Rh2MoGa in P4/mmm, no. 123 | DFT (r2SCAN) | volume per atom: 14.0 A^3/atom
Ti2NbPd9 in P4/mmm, no. 123 | DFT (r2SCAN) | volume per atom: 15.0 A^3/atom
MnCo6In5 in Cmmm | DFT (r2SCAN) | volume per atom: 14.8 A^3/atom
SmIr2B2 in Fddd, no. 70 | DFT (r2SCAN) | volume per atom: 14.8 A^3/atom